Within r2SCAN meta-GGA, Gd2TeO6 (space group #19) is found to have an electron band mass of 0.67 m_0.
Within r2SCAN meta-GGA, AlB2-type HfB2 is found to have a PDOS(E_F) of hafnium 5d orbitals per eV per atom of Hf of 0.19 and a PDOS(E_F) of boron 2p orbitals per eV per atom of B of 0.035.
Within r2SCAN meta-GGA, Mg2Ag7Sn2Sb (space group #65) is found to have a formation energy per atom of 0.0 eV/atom.
Na2Li2CoTeO6 (space group #5) was studied in r²SCAN+U, where its formation energy per atom equals -1.8 eV/atom.